First-principles data

La₂MgSnO₆ [R3̄], conduction-band electrons by HSE06 + spin-orbit coupling -> Seebeck coefficient at 300 K (doping 1e+18 per cm³) -438 μV/K, Seebeck coefficient at 300 K (doping 1e+19 per cm³) -245 μV/K, Seebeck coefficient at 300 K (doping 1e+20 per cm³) -95 μV/K, Seebeck coefficient at 300 K (doping 1e+21 per cm³) -42 μV/K
cubic Laves phase MgCu₂ by GGA-PBEsol -> longitudinal speed of sound 5.20 km/s, transverse speed of sound 2.68 km/s, Debye temperature 370 K; vs experiment: Debye temperature = 332 K (C15)
vertical InSe/BiITe heterostructure of monolayers by HSE06 with a spin-orbit shift -> computed lower sheet's gap 0.974 eV, computed upper sheet's gap 2.388 eV
Cs₃NdBi₂Te₆ [C2/m] by HSE (remark: 4f levels left out) -> computed band gap with spin-orbit coupling 1.58 eV, computed least direct gap with spin-orbit coupling 1.72 eV
Y₂ScN₃ [P3̄m1], interstitial scandium (Scᵢ), in the growth that favours it most by r2SCAN with HSE06 band edges (remark: further charges may be stable) -> formation energy with Fermi level in mid gap 1.78 eV
Ti₄O₇ [P1̄] by HSE -> net moment 0.09 μB/atom
Mn(SeO₄)₂ [C2/m], at 300 K by r2SCAN+rVV10 -> median speed (heat carriers along the worst direction) 0.88 km/s, median lifetime (heat carriers along the worst direction) 2.6 ps
Y₅Zn₂Ga [I4/mcm] by r²SCAN -> electrons outside the atoms per formula unit 0.03
BaIr₄Sn₆ [I4̄2m], recoil-free γ-ray resonance absorption by iridium-193 by r²SCAN -> quadrupole splitting (Ir) 1.42 mm/s, field gradient Vzz (Ir) 9.01 ×10²¹ V/m², field gradient's asymmetry (Ir) 0.39
CaLaAuSe₃ [P2₁/m], recoil-free γ-ray resonance absorption by gold-197 by r2SCAN+rVV10 -> quadrupole splitting (Au) 2.46 mm/s, field gradient Vzz (Au) 23.1 ×10²¹ V/m², field gradient's asymmetry (Au) 0.14
W3MoTe6Se2 [P3m1], electrons by r2SCAN + spin-orbit coupling (remark: The undoped crystal's own electrons and holes change the coefficient by 10 μV/K or more up to 10¹⁸ per cm³ at 300 K, up to 10¹⁹ at 600 K and up to 10²⁰ at 900 K, and the second set's often at heavier doping and lower temperature too. Those values hang on the gap, and on giving electrons and holes the same relaxation time. r2SCAN usually makes a gap too narrow. HSE06 gives these bands a gap of 0.30 eV) -> highest power factor over relaxation time (300 K) 3.9 ×10¹⁰ W/(m K² s), highest power factor over relaxation time (600 K) 6.4 ×10¹⁰ W/(m K² s), highest power factor over relaxation time (900 K) 8.8 ×10¹⁰ W/(m K² s)
Ca2Pb [Pnma], Pb vacancy by HSE -> transition level above valence band (+2/+1) 0.00 eV, transition level below conduction band (+2/+1) 0.36 eV, transition level above valence band (+1/0) 0.24 eV, transition level below conduction band (+1/0) 0.12 eV
Ba₂Y₂O₅ [C2/m], antisite barium on the yttrium sublattice (Ba_Y), in the growth that favours it most by r2SCAN with HSE06 band edges (remark: further charges may be stable) -> formation energy with Fermi level at valence band top (charge 0) 0.88 eV, formation energy with Fermi level at valence band top (charge -1) 2.19 eV
1L WSe₂ with an a-Ti₀.₈Hf₀.₂O₂ overlayer by r²SCAN (remark: a learned potential made the glass; this method failed its lab check) -> insulator density 4.379 g/cm³, insulator's optical permittivity 4.513
B2 RuAl, neutral aluminum vacancy defect (Vac_Al), Al-rich by r²SCAN (remark: ends as Ru on Al's site beside a vacancy of Ru) -> defect formation energy 3.79 eV
BaNbVO₆ [P3] by r²SCAN -> rms displacement at 298 K (Ba, c) 0.085 Å, rms displacement at 298 K (Ba, perpendicular to c) 0.118 Å, rms displacement at 298 K (Nb, c) 0.090 Å, rms displacement at 298 K (Nb, perpendicular to c) 0.077 Å, rms displacement at 298 K (V, c) 0.089 Å, rms displacement at 298 K (V, perpendicular to c) 0.081 Å
CaIrInGa [Cmc21] by r²SCAN -> quadrupole coupling size (Ir) 189 MHz, highest NQR line (Ir) 94.7 MHz
FeV2O4 [Fd-3m] by r2SCAN0 -> lattice constant a 8.438 Å; vs experiment: a = 8.47 Å (spinel)
orthorhombic MgSiN₂ by r²SCAN -> powder d 1.00 pm/V, largest d with pump and harmonic polarised alike 1.56 pm/V, Miller ratio 0.034 pm/V
TeO₂ [Ima2] by r²SCAN -> hole polaron mass 7.0 m_e
Mg₃V₂O₈ [Cmce], conduction-band electrons by HSE06 + spin-orbit coupling (remark: The electrons are so heavy that they may hop rather than move in bands, which the calculation assumes) -> highest power factor over relaxation time (600 K) 13 ×10¹⁰ W/(m K² s), highest power factor over relaxation time (900 K) 12 ×10¹⁰ W/(m K² s)
Ba8SbP4 [C2/m] by r2SCAN+rVV10 -> volume 47.4 Å³/atom
HgIn4Br4 [C2/m] by r2SCAN+rVV10 -> field gradient Vzz (Hg) -16.6 ×10²¹ V/m², field gradient's asymmetry (Hg) 0.85, quadrupole coupling size (Hg) 156 MHz, highest NQR line (Hg) 86.8 MHz
Mg₆Ir₂Zn [P4₂/mnm], recoil-free γ-ray resonance absorption by iridium-193 by r²SCAN -> quadrupole splitting (Ir) -0.89 mm/s, field gradient Vzz (Ir) -5.39 ×10²¹ V/m², field gradient's asymmetry (Ir) 0.66